DFT results

RaNiOsO6 (space group P312, #149) by r2SCAN+U => energy separation to the next valence band of the same spin 0.01 eV
NaGdPo2 (space group R-3m) by r2SCAN+rVV10 => energy separation to the next valence band of the same spin 0.00 eV
K6TcF12 (space group P-1, #2) by r²SCAN => energy separation to the next valence band of the same spin 0.04 eV, magnitude of the VBM offset between spin channels 0.06 eV
CaCuO2 (space group P4/mmm) by r²SCAN => energy separation to the next valence band of the same spin 0.96 eV
Na2FeIO6 (space group P21/c, #14) by r²SCAN => energy separation to the next valence band of the same spin 0.14 eV
NaLaNiH6 (space group P3m1) by r²SCAN => energy separation to the next valence band of the same spin 0.23 eV
NH4Cu(HSeO3)2Cl (space group Pnma, #62) by r²SCAN => energy separation to the next valence band of the same spin 0.00 eV
Na4FeIn3O8 (space group R-3m, #166) by r2SCAN+U => energy separation to the next valence band of the same spin 0.06 eV